Relaxed structures from a DFT study of one impact of a neutral 25 eV Ar atom on bare amorphous Al2O3; incident along the normal, aimed at a point 0.1 Å from the highest Al atom, on a line that passes 0.10 Å from Al 0.5 Å below the top and 1.69 Å from O at the top

They can include metastable forms, forms that only their symmetry keeps from distorting, and reference structures, such as a clean host or a free molecule. Many lattices were held, and may come from another functional. Learned potentials proposed many of the starting structures, and made any amorphous part.

A slab after an impact (72 Al, 12 H and 114 O atoms), relaxed in r2SCAN with the first 60 atoms held:
198
Lattice="10.2898 10.699 0 -10.437 10.699 0 0 0 24.1" pbc="T T F"
H 0.559 4.656 2
H 0.485 15.355 2
H -0.83 11.412 2.199
H 9.533 11.412 2.199
H -4.731 10.403 2.731
H 5.632 10.403 2.731
O 0.467 5.129 2.829
O -0.616 10.666 2.761
O 9.748 10.666 2.761
O 0.393 15.828 2.829
H -1.147 6.821 3.071
H -1.221 17.52 3.071
O -5.282 10.394 3.52
O 5.081 10.394 3.52
H -4.587 14.024 3.611
H 5.776 14.024 3.611
O -1.696 6.339 3.703
H -9.363 10.731 3.696
H 1 10.731 3.696
O -1.77 17.038 3.703
O -0.469 2.857 3.856
O -3.055 9.059 3.923
O 7.309 9.059 3.923
O -0.542 13.556 3.856
O -3.043 11.811 4.008
O 7.321 11.811 4.008
O -5.227 13.43 4.013
O 5.137 13.43 4.013
O 2.407 3.369 4.13
Al -0.915 4.684 4.081
Al 1.776 5.05 4.104
O 2.843 6.349 4.106
Al -1.723 10.293 4.097
Al 8.641 10.293 4.097
O 2.334 14.068 4.13
Al -0.988 15.383 4.081
Al 1.702 15.749 4.104
O 2.77 17.048 4.106
O -8.729 11.228 4.281
O 1.634 11.228 4.281
Al 1.059 2.227 4.485
Al 0.985 12.926 4.485
O -2.481 4.029 4.639
Al -4.743 11.76 4.626
Al 5.621 11.76 4.626
O -2.555 14.728 4.639
O -0.754 8.793 4.656
O -0.828 19.492 4.656
Al -1.891 2.212 4.85
Al -4.665 9.097 4.78
Al 5.698 9.097 4.78
Al -1.964 12.911 4.85
Al -2.292 7.673 4.858
Al -2.366 18.371 4.858
O -6.587 9.044 5.201
O 3.776 9.044 5.201
O 0.419 4.942 5.326
Al -6.573 13.875 5.336
Al 3.79 13.875 5.336
O 0.345 15.641 5.326
Al 3.095 7.44 5.367
O -1.059 11.409 5.409
O 9.311 11.413 5.422
Al 3.066 18.087 5.439
Al -7.433 10.628 5.517
Al 2.933 10.644 5.459
O -6.407 12.062 5.505
O 3.962 12.054 5.494
O 6.294 7.546 5.555
O -4.001 7.61 5.609
O -4.41 10.405 6.035
O 5.958 10.419 5.985
Al -3.477 4.182 6.126
Al -3.535 14.864 6.134
O 0.835 2.304 6.232
Al -0.042 8.25 6.15
O 0.734 13.008 6.238
O -5.298 14.892 6.217
O 5.068 14.852 6.178
Al -0.143 18.973 6.169
O 1.514 18.324 6.339
O -1.294 7.062 6.357
O 1.604 7.607 6.384
O -1.448 17.808 6.361
O -2.826 13.258 6.545
O 2.768 4.018 6.622
O 7.552 13.272 6.556
O 2.666 14.746 6.6
Al 0.984 4.001 6.749
O -6.245 6.646 6.666
Al 0.125 11.281 6.724
Al 0.214 0.592 6.756
O 3.985 6.815 6.777
Al 0.894 14.709 6.78
O 1.926 10.625 6.896
O -8.425 10.641 6.991
O -3.104 5.576 7.092
O -3.166 16.249 7.12
Al 5.867 6.836 7.206
O -0.377 9.583 7.223
Al -4.469 6.895 7.272
O -0.479 20.307 7.26
Al 3.942 15.641 7.575
Al 4.046 4.73 7.707
Al 5.882 10.1 7.698
Al -1.451 6.056 7.818
Al -4.446 9.995 7.776
Al -1.484 16.75 7.798
O -0.168 4.608 7.944
Al 2.537 7.144 7.859
Al -2.399 12.52 8.046
Al 8.012 12.525 8.041
O -0.312 15.287 8.008
Al 1.726 17.865 8.063
O -0.583 1.384 8.192
O 6.254 8.373 8.187
O -0.709 12.043 8.17
O -3.924 8.338 8.327
O 7.19 11.031 8.479
O -0.02 18.035 8.501
O 2.515 5.568 8.627
O -5.211 5.924 8.642
O 5.166 5.882 8.622
O -5.976 10.428 8.645
Al 2.518 10.381 8.611
O 4.387 10.53 8.561
O -3.316 11.13 8.594
O 2.319 16.299 8.598
Al -7.853 10.328 8.742
O 4.465 14.149 8.664
O -5.868 14.05 8.79
O -0.299 7.374 8.856
O 2.607 8.528 8.881
Al -0.335 9.151 8.91
Al -0.39 19.726 8.928
O -7.908 8.491 8.997
O 2.254 12.234 9.078
O -8.143 12.158 9.276
O -1.967 5.413 9.424
O 0.827 10.356 9.473
Al 0.532 12.105 9.457
O 7.474 13.424 9.488
O -2.856 13.51 9.465
O -1.956 16.518 9.506
Al 0.537 1.337 9.587
O -9.652 10.288 9.609
Al -0.484 4.471 9.734
O 8.516 9.044 9.821
Al 3.386 13.321 9.792
Al 5.8 13.903 9.817
Al 6.872 8.334 9.869
O -1.772 9.353 9.864
Al -6.969 13.24 9.95
Al -0.636 15.284 9.893
Al -4.529 13.855 9.96
Al 7.759 10.628 10.184
O -0.139 13.516 10.24
O -0.112 2.822 10.276
Al -3.15 8.225 10.275
Al -2.733 10.731 10.28
Al 2.303 5.366 10.404
Al -5.38 6.014 10.354
Al 5.062 6 10.365
Al -5.601 10.602 10.435
Al 4.727 10.709 10.358
Al 2.211 16.032 10.367
O 4.858 12.471 10.491
O 6.241 9.851 10.618
O -5.473 12.405 10.629
O 0.585 5.501 10.659
Al -0.192 7.103 10.697
Al 2.652 8.358 10.716
O 6.369 7.044 10.846
Al -7.748 8.322 10.819
O -4.094 9.766 10.799
O 2.764 14.507 10.829
O 0.538 16.263 10.802
O 2.903 3.851 10.869
O -4.422 4.579 10.871
O 3.475 6.68 10.866
O -4.405 15.313 10.941
O 3.316 17.341 10.891
Al -1.739 2.643 11.045
Al -2.809 5.6 11.042
O -4.135 6.989 10.977
O -7.007 9.862 11.046
O 3.408 9.874 11.023
Al -1.75 13.326 10.986
O 1.06 8.103 11.248
Al -2.778 16.418 11.152
O -1.83 7.163 11.267
O 8.543 11.651 11.265
O -2.074 11.756 11.449
O -1.77 14.955 11.448
Al -0.164 17.648 11.645
O 1.032 18.816 11.625
O -1.873 4.217 11.675
O -1.765 17.52 12.097
